DFT results

[DFT-LDA] B20 CoSi, (001) surface, 4.4-Å-thick slab: workfunction = 4.9 eV; vs measured: CoSi (P213): work function = 4.87 eV (polycrystal)
[DFT (PBE)] Mo3RbTe3 [P63/m], (0001) surface, 11.4-Å-thick slab: workfunction = 4.2 eV
[PW91] B1 ZrC, (110) surface, 11.6-Å-thick slab: workfunction = 3.5 eV; vs measured: ZrC (Fm-3m): work function = 3.8 eV
[PBE+D4] InGaBi2 [P-4m2], (001) surface, 14.2 Å film (remark: doubtful: the k-mesh, or the interpolation on it, may be too coarse): workfunction = 4.3 eV
[DFT (PBEsol)] Co3Mo [Pm-3m], (111) surface, 4.1-Å-thick slab: workfunction = 5.1 eV
[DFT (PBEsol)] Hf2V2CN3 [C2/m], (010) surface, 4.6 Å film: workfunction = 3.7 eV
[DFT (PBEsol)] MoB4 [Immm], (110) surface, 10.1-Å-thick slab: workfunction = 5.1 eV
[DFT (PBEsol)] NbTa2CN2 [Amm2], (010) surface, 18.3-Å-thick slab: workfunction = 4.5 eV
[DFT (PBE)] FeTeS [Pmn21], (100) surface, 9.0-Å-thick slab (remark: doubtful): workfunction = 4.8 eV
[DFT (PBEsol)] rocksalt ZrN [Fm-3m], (110) surface, 11.4-Å-thick slab: workfunction = 2.4 eV; vs measured: ZrN (Fm-3m): work function = 3.9 eV
[DFT-LDA] VBC [P-6m2], (11-20) surface, 6.9-Å-thick slab: workfunction = 5.2 eV
[vdW-DF-C09] VScSi4 [F222], (110) surface, 6.3-Å-thick slab: workfunction = 4.1 eV